HSE06 predicts that MoNi3Si5 (space group P3m1) (remark: doubtful: it includes the strain energy of another functional's geometry) has a formation energy from the elements of -0.27 eV per atom.
BLYP gives CuCN (space group P6mm) (-1.2% biaxial strain in the (11-20) plane) (remark: doubtful: it relaxed to a cell whose proportions differ from the given one's by over 8%) a harmonic mean of the directional hole effective masses of 3.089 m_e, a ΔE vs. the undeformed cell of 4.587 meV/atom and an avg. in-plane stress (+ = tension) of -3.233 GPa.
PBEsol predicts that Cd4SSe2Te (space group P-4m2) (-1% [001] uniaxial strain) has a computed direct gap Eg,dir of 0.448 eV.
PBEsol predicts that YScOS2 (space group P4/nmm) has a volume per atom of 18.1 Å³ per atom.